## ferroelectric orthorhombic HfO2, La–N defect pair (La_Hf–N_O), charge +1, at a 3-fold site of O, C1 symmetry, atom: the defect's N, with 1 O, 3 Hf and 1 La as neighbours
DFT-r2SCAN results
single-atom (Einstein) wavenumber (stiffest axis, with all other atoms held): 780 cm-1
single-atom (Einstein) wavenumber (middle axis, with all other atoms held): 607 cm-1
single-atom (Einstein) wavenumber (softest axis, with all other atoms held): 349 cm-1

## pristine iridium (111) substrate, F atom (bonded to Ir of the surface; one of 3 alike) of reacted ClF3 (split into Cl (on Ir) and 3 × F (on Ir)), adsorption density 0.98 nm⁻²
r2SCAN ΔSCF on r2SCAN+rVV10 geometries results
remark: not checked against measurements; other products may be lower
core-level F 1s binding-energy shift (relative to F bonded to Cl in gaseous ClF3, a mean over 3 such atoms, after adding the adsorbate-free surface's work function): -5.82 eV
initial-state part of the F 1s shift (relative to F bonded to Cl in gaseous ClF3, a mean over 3 such atoms, after adding the adsorbate-free surface's work function): -2.44 eV
final-state (screening) part of the F 1s shift (relative to F bonded to Cl in gaseous ClF3, a mean over 3 such atoms, after adding the adsorbate-free surface's work function): -3.38 eV

## a free-standing (001) film of 6 cation layers cut from tetragonal (P42/nmc) Hf0.5Zr0.5O2, indexed on a 3.6 × 3.6 × 5.2 Å cell, Hf and Zr in alternate planes, with 1 × (O replaced by 2 Cl) on each face per 26 Å² cell
r2SCAN+rVV10 results
remark: the same calculation in HSE06 missed its lab check; it may have no barrier to the lower form; only metastable; the k-mesh can miss a band edge
ionisation energy (from the bulk band edge, mean of both faces): 9.28 eV

## ferroelectric Pca2_1 Hf0.5Zr0.5O2(001) film sandwiched between Ti-terminated TiN(111) electrodes under short-circuit conditions, 8 cation planes thick, ordered alloy, rock-salt TiN strained to fit the film, abrupt single-domain model, polarization counted from cubic fluorite, with 1/2 O removed and 1/2 F added for each outermost cation at its top interface, polarized away from the top interface
spin-polarized r2SCAN+rVV10 on geometries relaxed without spin results
remark: not checked against measurements; the film became distorted at an interface; the reference film became distorted at an interface; includes any change in the interface's reconstruction
energy change from the stoichiometric interface (relative to O2 and F2 at 0 K, uncorrected): 0.97 eV per O replaced

## perovskite BaTiO3 with 2 N substituting for O and 1 O vacancy per 8 formula units, minimum-energy configuration among those sampled, fully optimized, P1 symmetry, a ≤ b ≤ c in pseudocubic notation
DFT-PBEsol results
remark: the same calculation in PBEsol on the r2SCAN+rVV10 structure missed its lab check
optical permittivity along a: 6.31
optical permittivity along b: 6.26
optical permittivity along c: 6.02

## aqueous cleavage of the Si-O bond of Si(OSi(OH)3)(OH)2-OSi(OH)3 (a cluster model of SiO2) by water (helped by H3PO4), explicit solvation by 3 further H2O, 1 mol dm⁻³ etchant, by an associative mechanism
PBE0-D3(BJ)/SMD//B3LYP-D4 results
remark: this method missed its lab check
Gibbs energy barrier at 25 °C (largest rise from the reactants or any minimum reached first): 74.1 kJ/mol
log10 of the Eyring rate per bond in s⁻¹ (25 °C, 1 mol/L of etchant): -0.2

## alpha-quartz SiO2, interstitial F (F_i), N↑ − N↓ equivalent to 1 μB at q = 0 and 0 μB at q = -1
DFT-r2SCAN results
remark: from an extrapolated curve; such values missed their lab check
relaxation energy (charge 0, from the geometry of charge -1): 0.89 eV
Huang Rhys factor (charge 0, from the geometry of charge -1): 26

## zinc-blende GaP, Cd–H defect pair (Cd_Ga–H_i), charge -1, spin 1/2, about C3v symmetry, nucleus: Ga with 4 P at 2.36 to 2.37 Å, 2.97 Å from the atom with the most spin, mean of 3 alike
r2SCAN on HSE06 geometries results
remark: this charge is never the stable one
net spin on the atom (in its Voronoi cell): 0.005 electrons

## Sb2Te3 in R-3m, tetradymite structure, tensile strain along [10-10], remaining stress components zero
r2SCAN+rVV10 results
remark: past the first instability in r2SCAN+rVV10
stiffness of the softest long-wavelength acoustic wave (at 7.5% tensile strain): 8.5 GPa
stiffness of the softest long-wavelength acoustic wave (at 10% tensile strain): 4.9 GPa
stiffness of the softest long-wavelength acoustic wave (at 12.5% tensile strain): 3.2 GPa
stiffness of the softest long-wavelength acoustic wave (at 22.5% tensile strain): 3.8 GPa

## an α-In2Se3-type monolayer of Al2SeTe2 (Te-Al-Se-Al-Te from the bottom), in a form with sixfold metals and the middle anion centred (AbCaB), on the polar form's lattice
DFT (LDA) results
remark: not checked against measurements; the gap closes away from the polar form, so it's sensitive to the k-mesh
energy relative to the polar form: 408.99 meV per 5-atom cell

## bond-breaking step RuCl2(CO)3* → RuCl(CO)3* + Cl* on hydrogen-precovered ruthenium (0001), 9.8 H nm⁻², periodic surface cell of 1.02 square nanometres
harmonic transition-state theory on r2SCAN+rVV10//rev-vdW-DF2 results
remark: the same calculation in rev-vdW-DF2 missed its lab check on clean surfaces' barriers; may be too fast, as any rise to the separated fragments isn't counted
log10 of the forward rate constant in s⁻¹ (200 °C): 11.9
log10 of the forward rate constant in s⁻¹ (300 °C): 12.0
log10 of the forward rate constant in s⁻¹ (400 °C): 12.1
log10 of the reaction probability per collision from the gas (300 °C, if the layer doesn't block it): 0.0

## InP in F-43m, ordered substitutional alloy with Cd occupying 1/8 of the In sites, electrically neutral F-43m cell of In7CdP8, shear loading along [11-2] on (111), fully relaxed apart from the imposed shear
DFT-r2SCAN results
strain energy (at 21% shear strain): 61.0 meV/atom
strain energy (at 24.5% shear strain): 80.8 meV/atom
strain energy (at 28% shear strain): 102.4 meV/atom
strain energy (at 31.5% shear strain): 125.5 meV/atom
strain energy (at 35% shear strain): 149.6 meV/atom
strain energy (at 38.5% shear strain): 174.6 meV/atom

## pristine (111) facet of Rh, ordered monolayer of the phosphonic acid C6H2F5O3P (R-PO(OH)2 → RPO3H* + ½ H2, R = pentafluorophenyl)
rev-vdW-DF2 results
remark: this kind of calculation missed its lab check
packing density with the lowest energy per molecule (out of 2.68, 3.22 and 4.02): 4.02 molecules/nm²

## TiN in Fm-3m, ordered substitutional alloy with C occupying 1/8 of the N sites, neutral Ti8N7C cell of symmetry Fm-3m, in tension along [100], other stresses relaxed
DFT-r2SCAN results
distance between the Ti-N neighbours that the load stretches most (at 12.5% tensile strain): 2.605 Å
distance between the Ti-N neighbours that the load stretches most (at 15% tensile strain): 2.705 Å
distance between the Ti-N neighbours that the load stretches most (at 17.5% tensile strain): 2.794 Å
distance between the Ti-N neighbours that the load stretches most (at 20% tensile strain): 2.879 Å

## Nb2O5 glass, reaction Nb-O + HBr → Nb-Br + H-O of one molecule with one Nb-O bond, at one 2.15 Å Nb–O bond chosen for a low-energy product, with the attacked Nb bonded to 6 O and the leaving O bonded to 3 Nb at 100° and 103° to the bond, in the product
r2SCAN+rVV10 results
remark: a learned potential made the glass; other bonds change too; the molecule splits at another bond first; the attacked bond doesn't fully break
distance from the attacked Nb to the leaving O: 2.15 Å
distance from the attacked Nb to the molecule's Br: 2.46 Å
distance from the molecule's Br to the transferred H: 3.06 Å
distance from the leaving O to the transferred H: 1.00 Å

## Si in Fd-3m, Zn on Si's site at the Lomer edge dislocation, Burgers vector 1/2⟨110⟩, line along ⟨110⟩, glide plane (001), core structure: 5/7 ring, one defect per 15.4 Å of line
HSE06 on r2SCAN geometries results
remark: the same calculation in r2SCAN missed its lab check; may be much too strong, as the cell's other dislocations add to the shear; the crystal between the cell's cores is strongly sheared
binding energy to the dislocation (positive if they attract, Fermi level 0.23 eV above the valence band): 1.20 eV
binding energy to the dislocation (positive if they attract, Fermi level 0.93 eV above the valence band): 1.36 eV

## hydroxylated α-Al2O3(1-102), with 4.1 terminal OH and 4.1 bridging OH per nm², surface Al atom (bonded to 5 O, and to O of the adsorbate; 1.6 Å below the adsorbate-free surface's top heavy atom) beside intact adsorbed acetylacetone (enol), coverage 0.82 per nm²
PBEsol ΔSCF on r2SCAN+rVV10 geometries results
remark: its calibration, in a metal, may not carry over; at best metastable, as a reacted form is lower
core-level Al 2p3/2 binding energy (from the vacuum level of the adsorbate-free surface, calibrated to one measured line): 78.78 eV

## amorphous Ga-Zn-O with Ga:Zn = 5:1, Ga atom (with a share of the trapped electrons; neighbours O at 1.85, 1.89 and 1.92 Å; nearest metal Ga at 2.49 Å; 1.52 Å from the defect) at an O vacancy (charge 0; the missing O was bonded to 3 Ga; nearest metals Ga at 1.5 Å, Ga at 1.5 Å, Ga at 2.0 Å, Ga at 3.2 Å and Zn at 3.3 Å)
LAK on r2SCAN geometries results
remark: such values missed their lab check; a learned potential made the glass; the sign means little, as η is near 1
quadrupole coupling C_Q of ⁷¹Ga: -18.4 MHz
field-gradient asymmetry η: 0.94

## loss of H⁺ from [Bi(C2H5NO2)(OH)(H2O)3]²⁺ with uptake of H2O, giving [Bi(C2H4NO2)(OH)(H2O)4]⁺ in aqueous solution, ligand, in any protonation state: glycinate
PBE0-D3(BJ)/SMD//B3LYP-D4 with 12 explicit outer waters results
remark: the same calculation in ωB97M-V/SMD missed its lab check; the method's mean absolute error on like measurements is 2.2 log units
pKa at 25 °C: 1.0

## amorphous Ga-Zn-O with Ga:Zn = 1:2, Zn atom (neighbours O at 1.98 and 2.10 Å; H at 1.56 Å; nearest metal Zn at 2.71 Å; 1.56 Å from the defect) at an O vacancy with one H 2.6 Å away (charge -1; as H on metal; the missing O was bonded to 4 Zn; the metals nearest to the vacant site are Zn at 1.5 Å, Zn at 1.6 Å, Zn at 1.8 Å, Zn at 2.1 Å and Zn at 3.5 Å)
LAK ΔSCF on r2SCAN geometries results
remark: not checked against measurements; a learned potential made the glass; metals trap two of the electrons, and in HSE06 such forms are almost never as stable as charge +1; without the cell's charged background, about 0.2 eV higher per unit of positive charge
core-level Zn 2p binding-energy shift (relative to its element's mean in the defect-free film): 0.03 eV

## two adjacent substitutional P atoms on Se sites within the same Se layer of suspended single-layer 2H-WSe2
rev-vdW-DF2 results
remark: such values missed their lab check
transition level above valence band (0/-1): 0.43 eV
transition level below conduction band (0/-1): 1.17 eV
transition level relative to the vacuum level (0/-1): -4.88 eV
transition level above valence band (-1/-2): 1.35 eV
transition level below conduction band (-1/-2): 0.25 eV
transition level relative to the vacuum level (-1/-2): -3.96 eV

## polar orthorhombic (Pca21) ZrO2, clamped to the polar phase's (011) plane at 0% biaxial strain, in its own lowest orientation
DFT-PBEsol results
remark: not checked against measurements
calculated band gap: 3.87 eV

## SiO2 on Si0.75Ge0.25(110) strained to Si, added F atom (bonded to 1 Si at 1.59 Å; 2.1 Å into the amorphous SiO2 from the interface) at a Si dangling bond (backed by two O and one Si) with added F (charge 0; 1.7 Å into the amorphous SiO2 from the interface) in a stack
DFT-HSE06 results
remark: one small model of the interface
intrinsic-atomic-orbital (IAO) charge of F (ground state): -0.54 e

## pristine copper (111) substrate, C atom (in C2H6Al; bonded to 3 H and Al; one of 2 alike) of the adsorbed product of the step AlHMe2 → AlMe2* + H*, adsorption density 1.14 nm⁻²
PBEsol ΔSCF on r2SCAN+rVV10 geometries results
remark: its lab check passed, but had no case like this; the product may have lower forms
core-level C 1s binding energy (from the Fermi level, calibrated to one measured line): 283.08 eV